DFT results

FeGaPt₂ (100) surface (I4/mmm), 5.8 Å film
functional: r²SCAN
remark: doubtful: the run may have ended in a false, metastable or unconverged electronic or spin state
net magnetization: 0.85 μ_B/atom

As₃Ni₄Y₂Zn (C222), point defect Au_Ni (site 2 of 3), 1 in 12
functional: HSE
density of states N(E) averaged over approximately E_F ± 0.4 eV: 0.332 states/eV per atom

AlCo₂Si, slab model of the (110) surface, about 8 Å thick (on the ordered crystal's own axes), with Zn for the outermost Al
functional: GGA-PBEsol
mean NN distance: 2.343 Å
geometric thickness (center to center of the outermost atoms): 5.882 Å
first-neighbor distance from a substitutional site to the film's host atoms: 2.554 Å

TaMoB (Cmcm), (001) surface, 6.3 Å film
functional: GGA-PBEsol
density of states N(E) averaged over approximately E_F ± 0.2 eV: 0.552 states/eV per atom

RbEuS2 (R-3m), (11-20) surface, 8.3 Å film
functional: HSE
remark: doubtful: the result may have an error that comes from the set-up or the analysis
largest local magnetic moment (spin contribution): 6.270 μ_B

AgPt₈ (100) surface (I4/mmm), 20.2 Å film
functional: EAM (force field)
γ_surf: 1.79 J/m²

Al₅NbPtW (Pmm2)
functional: r²SCAN
lattice parameter a: 3.715 Å
unit cell dimension b: 3.777 Å
c: 8.703 Å
mass density: 8.249 g/cm³
mean NN distance: 2.657 Å
average distance d_avg from W to the 12 nearest atoms: 2.782 Å

PdPt (P6̄m2), point defect Va_Pt×, 36-atom cell
functional: GGA-PBEsol
density of states N(E) averaged over approximately E_F ± 0.4 eV: 1.696 states/eV per atom

CuRh₄Sc₃ (101̄0) surface (R3̄m), 5.1 Å film
functional: r²SCAN
density of states N(E) averaged over approximately E_F ± 0.2 eV: 0.468 states/eV per atom

Li₆Nb₂O₆P (P1), close pair
functional: BEEF-vdW
remark: doubtful: it includes the strain energy of another functional's geometry
energy change ΔE on forming the pair from isolated defects: -0.010 eV

Ge₃La₂SnZn₄ (P4̄m2), point defect Sn_Ge× (4-fold site), 30-atom cell, from the pure elements
functional: GGA-PBEsol
formation enthalpy: 0.19 eV

brownmillerite In₂O₅Sr₂ (Ima2), point defect S_O (site 1 of 3), 1 in 20
functional: evGW@r2SCAN
calculated largest spacing between adjacent energy levels near the Fermi level: 2.547 eV
calculated occupied-unoccupied gap: 2.547 eV

Bi₅Sb₇ (Cm)
functional: r2SCAN+SOC
calculated energy band gap: 0.00 eV

Au₃V (100) surface (P4/nmm), 6.2 Å film
functional: LDA
vacuum work function: 4.91 eV

AsIn₂P (P3m1), point defect Va_As×, 36-atom cell, from the pure elements
functional: r²SCAN
remark: doubtful
formation enthalpy: 2.59 eV

AgLaSe₃Sr (P2₁/m)
functional: mBEEF
calculated energy band gap: 1.68 eV

chalcopyrite CdSb₂Si
functional: r²SCAN
electron band mass: 0.04 mₑ

B2 GaRh (Pm3̄m)
functional: GGA-PBEsol
density of states N(E) averaged over approximately E_F ± 0.4 eV: 0.449 states/eV per atom

Ag5Au3O8 (P-1)
functional: r²SCAN
calculated energy band gap: 0.00 eV

Nb₆Ti₂Zr (110) surface (C2/m), 8.3 Å film
functional: r²SCAN
mean NN distance: 2.617 Å
height difference between the highest and lowest nuclei in the film: 7.127 Å
min. internuclear distance: 2.512 Å

As₂S₅ (C2/c), point defect I_S (site 2 of 3), 1 in 20
functional: HSE06+D3(BJ)
calculated largest spacing between adjacent energy levels near the Fermi level: 1.257 eV
calculated occupied-unoccupied gap: 0.600 eV
total spin moment per cell: 1 μ_B
largest local magnetic moment (spin contribution): 0.170 μ_B
experiment: undoped As2S5 (amorphous): optical gap = 2.2 eV (optical absorption edge)

Ba5V5O14 (P-3m1), F substituting for O (2-fold site), 1 in 14
functional: r²SCAN
energy of substitution: -0.05 eV

AuGeNa (Imm2), point defect Pd_Au, 1 in 8
functional: rVV10
remark: doubtful: it includes the strain energy of another functional's geometry
energy of substitution: 0.13 eV

Ba2MgAg3Sn4 (C222), Bi substituting for Sn (site 1 of 3), 1 in 12
functional: MACE-MPA-0 (machine-learned potential)
energy of substitution: -0.05 eV

ScHfPd4Si2 (Amm2), In substituting for Si (next to 6 Pd and 3 Sc), 1 in 8
functional: r2SCAN+rVV10
remark: doubtful: it includes the strain energy of another functional's geometry
energy of substitution: 1.10 eV

Ni₃PdSe₆ (R3), point defect Pdᵢ×, 30-atom cell
functional: GGA-PBEsol
density of states N(E) averaged over approximately E_F ± 0.4 eV: 0.581 states/eV per atom

HfIn₆Zr₅ (001) surface (Immm), 13.2 Å film
functional: r²SCAN
γ_surf: 1.29 J/m²

AuSiY (001) surface (Pnma), 3.9 Å film
functional: HSE
remark: doubtful: it includes the strain energy of another functional's geometry
γ_surf: 1.46 J/m²

SbScSe₃ (R3m), atomically thin sheet, 1 layer
functional: r2SCAN+D3(BJ)
cleavage energy E_cl: 0.39 J/m²

Heusler MnRu2Ga (Fm-3m), In substituting for Ga, 1 in 8
functional: r²SCAN
remark: not the ground state
density of states N(E) averaged over approximately E_F ± 0.4 eV: 0.524 states/eV per atom
spin polarization near the Fermi level: 59.91 %
total spin moment per cell: 17.9 μ_B
largest local magnetic moment (spin contribution): 3.181 μ_B

HfNb2N3 (P-6m2), H substituting for N (site 1 of 3), 1 in 24
functional: HSE
density of states N(E) averaged over approximately E_F ± 0.4 eV: 0.225 states/eV per atom

NbS₁₀W₄ (Cm)
functional: rev-vdW-DF2
density of states N(E) averaged over approximately E_F ± 0.4 eV: 0.241 states/eV per atom